{"formula": "tetragonal Cs2CaH2F2", "sg": "I4/mmm", "case": "at a pressure of 4 GPa", "xc": "DFT-r2SCAN", "volume [Å³ per atom]": 20.0}
{"formula": "orthorhombic Y4BiAsO4", "sg": "Cmmm", "xc": "DFT-PBEsol", "bulk modulus [GPa]": 79}
{"formula": "tetragonal RePt8", "sg": "I4/mmm", "xc": "AM05", "density of states within about 0.2 eV of the Fermi level [states/eV per atom]": 1.306}
{"formula": "tetragonal MoCu6Zn", "sg": "P4/mmm", "xc": "DFT-HSE06", "density of states within about 0.2 eV of the Fermi level [states/eV per atom]": 0.426, "shear modulus (Hill average) [GPa]": 42.64, "Young's modulus (Hill average) [GPa]": 116.1, "elastic constant C11 [GPa]": 165.0, "elastic constant C12 [GPa]": 127.2, "elastic constant C13 [GPa]": 128.7}